Computed values

formula & system & functional & remark & quadrupole coupling C_Q of ¹⁷O [MHz] \\
\hline
amorphous InGaZnO4 & O atom (bonded to 1 In, 2 Ga and 1 Zn; 2.70 Å from the defect) at an O vacancy (charge 0; the missing O was bonded to 1 In, 1 Ga and 1 Zn; nearest metals Zn at 1.6 Å, Ga at 1.9 Å, In at 1.9 Å, Ga at 2.6 Å and Ga at 3.0 Å) & LAK on r²SCAN geometries & such values missed their lab check; a learned potential made the glass & -3.58 \\